Computed values

crystal & case & functional & remark & result \\
\hline
the reaction CF2O* → CF2* + O* on Mo(110) & - & harmonic transition-state theory on RPBE//rev-vdW-DF2 & - & log10 of the forward rate constant in s⁻¹ (200 °C) 11.8; log10 of the forward rate constant in s⁻¹ (300 °C) 12.0; log10 of the forward rate constant in s⁻¹ (400 °C) 12.2; log10 of the backward rate constant in s⁻¹ (300 °C, per site at unit coverages) 3.0; log10 of the reaction probability per collision from the gas (300 °C) -0.6 \\
protonation of adsorbed acac by CH₃OH* to form Hacac* and CH₃O* on Rh(111) & Hacac: acetylacetone (enol), acac: acetylacetonate & harmonic transition-state theory on rev-vdW-DF2 & this method missed its lab check on barriers; a lower minimum lies just before the saddle & log10 of the forward rate constant in s⁻¹ (200 °C, per site at unit coverages) 9.6; log10 of the forward rate constant in s⁻¹ (300 °C, per site at unit coverages) 9.9; log10 of the forward rate constant in s⁻¹ (400 °C, per site at unit coverages) 10.1 \\
the reaction SiBr2N(CH3)2* → N(CH3)2* + SiBr2* on Si-terminated hexagonal MoSi2(10-11) & - & harmonic transition-state theory on r2SCAN+rVV10//rev-vdW-DF2 & the same calculation in rev-vdW-DF2 missed its lab check on barriers; the saddle has no imaginary mode on a rigid slab; the barrier may be too low, as DFT didn't follow the whole path & log10 of the forward rate constant in s⁻¹ (200 °C) 8.5; log10 of the forward rate constant in s⁻¹ (300 °C) 9.3; log10 of the forward rate constant in s⁻¹ (400 °C) 9.9; log10 of the backward rate constant in s⁻¹ (300 °C, per site at unit coverages) 5.8 \\
reaction Al(N(CH3)2)I2* → AlI2* + N(CH3)2* on Al-terminated θ-CuAl2(001) & - & harmonic transition-state theory on r2SCAN+rVV10//rev-vdW-DF2 & the same calculation in rev-vdW-DF2 missed its lab check on barriers & log10 of the forward rate constant in s⁻¹ (200 °C) 1.9; log10 of the forward rate constant in s⁻¹ (300 °C) 4.0; log10 of the forward rate constant in s⁻¹ (400 °C) 5.4; log10 of the backward rate constant in s⁻¹ (300 °C, per site at unit coverages) 5.2; log10 of the reaction probability per collision from the gas (300 °C) 0.0 \\
SiC* → C* + Si* on the Al-terminated (100) surface of RuAl & - & harmonic transition-state theory on r2SCAN+rVV10//rev-vdW-DF2 & the same calculation in rev-vdW-DF2 missed its lab check on barriers & log10 of the forward rate constant in s⁻¹ (200 °C) 1.2; log10 of the forward rate constant in s⁻¹ (300 °C) 3.3; log10 of the forward rate constant in s⁻¹ (400 °C) 4.7; log10 of the backward rate constant in s⁻¹ (300 °C, per site at unit coverages) 7.7 \\
the reaction CH3NH2* → CH3* + NH2* on Si-terminated tetragonal WSi2(112) & - & harmonic transition-state theory on RPBE//rev-vdW-DF2 & - & log10 of the forward rate constant in s⁻¹ (200 °C) -3.7; log10 of the forward rate constant in s⁻¹ (300 °C) -0.8; log10 of the forward rate constant in s⁻¹ (400 °C) 1.2; log10 of the backward rate constant in s⁻¹ (300 °C, per site at unit coverages) -14.5; log10 of the reaction probability per collision from the gas (300 °C) -11.7 \\
the reaction Ru(dmpd)* → Ru(CH3C(CH2)CHC(CH2)CH2)* + H* on Ru(10-15) & dmpd: 2,4-dimethylpentadienyl & harmonic transition-state theory on RPBE//rev-vdW-DF2 & - & log10 of the forward rate constant in s⁻¹ (200 °C) 5.5; log10 of the forward rate constant in s⁻¹ (300 °C) 6.7; log10 of the forward rate constant in s⁻¹ (400 °C) 7.6; log10 of the backward rate constant in s⁻¹ (300 °C, per site at unit coverages) 4.8 \\
the reaction C2H5* → CH3* + CH2* on Al/Rh-terminated RhAl(110) & - & harmonic transition-state theory on RPBE//rev-vdW-DF2 & - & log10 of the forward rate constant in s⁻¹ (200 °C) -3.1; log10 of the forward rate constant in s⁻¹ (300 °C) -0.4; log10 of the forward rate constant in s⁻¹ (400 °C) 1.4; log10 of the backward rate constant in s⁻¹ (300 °C, per site at unit coverages) 6.1 \\
CH₃NCH₂_ad → CH₂NCH₂_ad + H_ad on PtSi (011) (Si-terminated, axes b < a < c) & - & harmonic transition-state theory on rev-vdW-DF2 & this method missed its lab check on barriers; the barrier may be too low, as DFT didn't follow the whole path & log10 of the forward rate constant in s⁻¹ (200 °C) 1.0; log10 of the forward rate constant in s⁻¹ (300 °C) 2.9; log10 of the forward rate constant in s⁻¹ (400 °C) 4.3; log10 of the backward rate constant in s⁻¹ (300 °C, per site at unit coverages) 5.5; log10 of the reaction probability per collision from the gas (300 °C) 0.0 \\
reaction between adsorbed Al(N(CH₃)₂)3 and adsorbed TaI₅ yielding Al(N(CH₃)₂)3I and TaI₄ adsorbates on aluminum-terminated Al₃Ta(110) & - & harmonic transition-state theory on RPBE//rev-vdW-DF2 & - & log10 of the forward rate constant in s⁻¹ (200 °C, per site at unit coverages) -0.7; log10 of the forward rate constant in s⁻¹ (300 °C, per site at unit coverages) 1.7; log10 of the forward rate constant in s⁻¹ (400 °C, per site at unit coverages) 3.4; log10 of the backward rate constant in s⁻¹ (300 °C, per site at unit coverages) -1.9 \\
dissociation of SiH₂OC(CH₃)(CHC(CH₃)(O))* into acac* and SiH₂* on Si-terminated NiSi₂(111) & acac: acetylacetonate & harmonic transition-state theory on r2SCAN+rVV10//rev-vdW-DF2 & the same calculation in rev-vdW-DF2 missed its lab check on barriers & log10 of the forward rate constant in s⁻¹ (200 °C) 1.3; log10 of the forward rate constant in s⁻¹ (300 °C) 3.7; log10 of the forward rate constant in s⁻¹ (400 °C) 5.4; log10 of the backward rate constant in s⁻¹ (300 °C, per site at unit coverages) 7.7 \\
cyclo[C(CCH)CHCHCHCH]_ads → cyclo[C(CCH)CCHCHCH]_ads + H_ads at the Al/Ir-terminated IrAl(110) surface & - & harmonic transition-state theory on optB88-vdW//rev-vdW-DF2 & the same calculation in rev-vdW-DF2 missed its lab check on barriers & log10 of the forward rate constant in s⁻¹ (200 °C) 7.7; log10 of the forward rate constant in s⁻¹ (300 °C) 8.7; log10 of the forward rate constant in s⁻¹ (400 °C) 9.4; log10 of the backward rate constant in s⁻¹ (300 °C, per site at unit coverages) 6.6 \\
dissociation of adsorbed CH₃CH₂CH₂CH₃ into CH₃CH₂CH₂CH₂* and H* on Si-terminated CoSi₂(111) & - & harmonic transition-state theory on rev-vdW-DF2 & this method missed its lab check on barriers & log10 of the forward rate constant in s⁻¹ (200 °C) -0.2; log10 of the forward rate constant in s⁻¹ (300 °C) 1.9; log10 of the forward rate constant in s⁻¹ (400 °C) 3.4; log10 of the backward rate constant in s⁻¹ (300 °C, per site at unit coverages) 1.6; log10 of the reaction probability per collision from the gas (300 °C) -10.8 \\
conversion of adsorbed Mo(NH)Cl₄ to adsorbed Mo(HCl)NCl₃ on Mo/N-terminated β-Mo₂N(001) & - & harmonic transition-state theory on RPBE//rev-vdW-DF2 & no saddle was found on the path & log10 of the forward rate constant in s⁻¹ (200 °C) 0.7; log10 of the forward rate constant in s⁻¹ (300 °C) 3.3; log10 of the forward rate constant in s⁻¹ (400 °C) 5.1 \\
the reaction SiC* → C* + Si* on Al-terminated γ-TiAl(110) & - & harmonic transition-state theory on optB88-vdW//rev-vdW-DF2 & the same calculation in rev-vdW-DF2 missed its lab check on barriers & log10 of the forward rate constant in s⁻¹ (200 °C) 5.8; log10 of the forward rate constant in s⁻¹ (300 °C) 7.0; log10 of the forward rate constant in s⁻¹ (400 °C) 7.9; log10 of the backward rate constant in s⁻¹ (300 °C, per site at unit coverages) 11.2 \\
dissociation of adsorbed MoCl₂ into MoCl* and Cl* on Si-terminated Mo₃Si(110) & - & harmonic transition-state theory on r2SCAN+rVV10//rev-vdW-DF2 & the same calculation in rev-vdW-DF2 missed its lab check on barriers & log10 of the forward rate constant in s⁻¹ (200 °C) 8.6; log10 of the forward rate constant in s⁻¹ (300 °C) 9.4; log10 of the forward rate constant in s⁻¹ (400 °C) 10.0; log10 of the backward rate constant in s⁻¹ (300 °C, per site at unit coverages) 10.8 \\